Compound, Method, Remark, Result
"loss of one H atom from adsorbed CH2CHCHCHO to the Rh(211) surface, leaving CH2CHCHCO* and H*", rev-vdW-DF2, this method missed its lab check, forward activation barrier from the adsorbed reactant 0.80 eV
the reaction Mo(CH3)* → Mo* + CH3* on Mo(110), RPBE//rev-vdW-DF2, -, forward activation barrier from the adsorbed reactant 0.09 eV
bond-breaking step that turns adsorbed AlFI into adsorbed AlF plus iodine adatom on Al/Co-terminated CoAl(110), rev-vdW-DF2, this method missed its lab check; a bond is so stretched that an adsorbate may be little more than its pieces, forward activation barrier from the adsorbed reactant 0.21 eV
bond-breaking step that turns adsorbed N2H4 into adsorbed NH2NH plus hydrogen adatom on N/Ti-terminated TiN(100), r²SCAN+rVV10//rev-vdW-DF2, the same calculation in rev-vdW-DF2 missed its lab check, forward activation barrier from the adsorbed reactant 0.67 eV; transition-state energy referenced to the vapour-phase reactant -0.52 eV